First-principles data

## SrAu3Ge [C2/m, no. 12], neutral strontium interstitial, 30-atom supercell, elemental reference states
r²SCAN+SOC results
remark: doubtful: it includes the strain energy of another functional's geometry
formation energy: 0.35 eV

## Ge8SiC [Imm2, no. 44], neutral germanium vacancy (site 7 of 8), 50-atom supercell, elemental reference states
HSE06 results
remark: doubtful: it includes the strain energy of another functional's geometry
formation energy: 1.92 eV

## LaCo2Zn5 [Immm], neutral La vacancy, 32-atom cell, from the pure elements
PET-MAD-S 1.6 (machine-learned potential) results
formation energy: 4.15 eV

## FeSeS [P2_1/c, no. 14], neutral selenium-on-sulfur antisite, 24-atom supercell, elemental reference states
PBEsol results
formation energy: 0.53 eV

## PtPd3Au2 [P4/mmm, no. 123], neutral platinum-on-gold antisite, 24-atom supercell, elemental reference states
HSE06 results
remark: doubtful: it includes the strain energy of another functional's geometry
formation energy: 0.27 eV

## In5AlAs4Sb2 [P1, no. 1], neutral copper interstitial, 24-atom supercell, elemental reference states
r2SCAN results
remark: doubtful
formation energy: 1.49 eV

## Ti2PtPd [Cmmm], neutral Ti vacancy, 32-atom cell, from the pure elements
MACE-MPA-0 (machine-learned potential) results
formation energy: 1.76 eV

## Zr4CO [P2/m, no. 10], neutral zirconium vacancy (next to 1 C and 2 O), 24-atom supercell, elemental reference states
r2SCAN results
formation energy: 3.08 eV

## Cr5Te6Se2 [C2/m, no. 12], neutral tellurium-on-chromium antisite (next to 2 Se and 4 Te), 26-atom supercell, elemental reference states
r2SCAN results
formation energy: 2.28 eV

## Ta3Nb3AsP5 [Cm, no. 8], neutral tantalum vacancy (site 1 of 3), 36-atom supercell, elemental reference states
LDA results
remark: doubtful: it includes the strain energy of another functional's geometry
formation energy: 4.26 eV

## Ru3Sn2S2 [R-3m, no. 166], neutral hydrogen interstitial, 28-atom supercell, elemental reference states
rMS-RPBEl results
remark: doubtful: it includes the strain energy of another functional's geometry
formation energy: 0.26 eV

## RaGa2SiSe6 [P1], neutral Se vacancy (site 3 of 6), 30-atom cell, from the pure elements
PBEsol results
formation energy: 1.78 eV

## YSc3C2S2 [P3m1, no. 156], neutral scandium vacancy (site 3 of 3), 32-atom supercell, elemental reference states
r²SCAN+SOC results
remark: doubtful: it includes the strain energy of another functional's geometry
formation energy: 7.55 eV

## LaPdAl11 [P-1, no. 2], neutral oxygen interstitial, 26-atom supercell, elemental reference states
r²SCAN+rVV10 results
formation energy: -4.21 eV

## YAu8Al4 [C2/m, no. 12], neutral carbon interstitial, 26-atom supercell, elemental reference states
r²SCAN+SOC results
remark: doubtful: it includes the strain energy of another functional's geometry
formation energy: 2.98 eV

## RuCoNi2Al4 [P4/mmm, no. 123], neutral nickel-on-cobalt antisite, 32-atom supercell, elemental reference states
r²SCAN+rVV10 results
remark: doubtful: it includes the strain energy of another functional's geometry
formation energy: -0.06 eV

## Ta4Nb2TiC7 [Cm], neutral Ta-on-Nb antisite (site 2 of 2), 42-atom cell, from the pure elements
r2SCAN results
formation energy: -0.14 eV

## CaAuAl [P31m, no. 157], neutral gold-on-calcium antisite, 27-atom supercell, elemental reference states
PBEsol results
formation energy: 1.30 eV

## Hf3ZrMn2 [P4/mmm, no. 123], neutral hafnium interstitial, 24-atom supercell, elemental reference states
PBEsol results
formation energy: 5.21 eV

## BaSrPd2Zn2 [P-3m1, no. 164], neutral palladium vacancy, 24-atom supercell, elemental reference states
PBEsol results
formation energy: 1.42 eV

## Ti2TaSn [P4_2/mmc, no. 131], neutral tantalum-on-tin antisite, 32-atom supercell, elemental reference states
r2SCAN results
formation energy: 0.26 eV

## Ba3Mg2Cu2Sb4 [P-3m1, no. 164], neutral antimony vacancy (4-fold site), 44-atom supercell, elemental reference states
r²SCAN+D3(BJ) results
formation energy: 3.73 eV

## Ir2Zn2B [P4/mbm, no. 127], neutral iridium vacancy, 40-atom supercell, elemental reference states
PBEsol results
formation energy: 1.68 eV

## MgZr2Rh [P4mm, no. 99], neutral magnesium vacancy, 32-atom supercell, elemental reference states
PET-OMAD-S (machine-learned potential) results
formation energy: 2.07 eV